First-principles data

According to r²SCAN+rVV10//rev-vdW-DF2, CH3N(C)CHCN(C)CH3(ads) → CH3N(C)CHC(ads) + CH3NC(ads) on Co(0001) (remark: not checked against measurements) has a surface reaction energy ΔE, each adsorbate in its own cell of -0.20 eV.

According to RPBE//rev-vdW-DF2, the reaction CH2* + O* → CH* + OH* on Mo(111) (remark: not checked against measurements) has a surface reaction energy ΔE, each adsorbate in its own cell of 0.05 eV.

At the r²SCAN+rVV10//rev-vdW-DF2 level, the surface reaction Ni(CO)3_ads → Ni(CO)2_ads + CO_ads at the Ni/Si-terminated (111) surface of NiSi (remark: this method puts whole depositions too far uphill) shows a surface reaction energy ΔE, each adsorbate in its own cell of -0.34 eV.

At the RPBE//rev-vdW-DF2 level, the surface reaction Rh(CH2CHCH2)2(ads) + H(ads) → Rh(CH2CHCH2)(ads) + CH3CHCH2(ads) on Rh(211) (remark: this method puts whole depositions too far uphill) shows a surface reaction energy ΔE, each adsorbate in its own cell of -0.38 eV.

At the rev-vdW-DF2//r²SCAN+rVV10 level, the reaction Ru(tmm)(CO)3 → Ru(tmm)(CO)2* + CO (Ru(tmm)(CO)3 = tricarbonyl(trimethylenemethane)ruthenium) at a full inhibitor layer of HCOOH (bound by HCOOH + OH* → CHO2* + H2O; 4.1 per nm²) on a-SiO2 slab with 4.1 surface OH per nm² (1.45 nm² periodic slab model) (remark: not checked against measurements; one patch of a glass that a learned potential made; the slab has a lower form) shows a ΔE, separated reactants → adsorbed products of 1.28 eV.

At the rev-vdW-DF2 level, the dissociation of adsorbed SiHCl3 into adsorbed SiCl3 and H on the Si-terminated (111) surface of C54-phase TiSi2 with 8.8 preadsorbed Si atoms per nm² (periodic surface cell of 1.36 square nanometres) (remark: not checked against measurements) shows a surface reaction energy ΔE, each adsorbate in its own cell of -0.59 eV.

According to r²SCAN+rVV10//rev-vdW-DF2, the reaction WO2Cl* → WO2* + Cl* on Si-terminated tetragonal WSi2(112) (remark: this method puts whole depositions too far uphill; the surface itself rearranges) has a surface reaction energy ΔE, each adsorbate in its own cell of -0.09 eV.

According to rev-vdW-DF2//r²SCAN+rVV10, the reaction MoOF4 → MoF4* + O* at a full inhibitor layer of (dimethylamino)trimethylsilane (bound by SiMe3(NMe2) → SiC5H14N* + ½ H2; 2.0 per nm²), less one molecule per cell, on bare W(110) (1.48 nm² cell) (remark: not checked against measurements) has a ΔE, separated reactants → adsorbed products of -4.70 eV.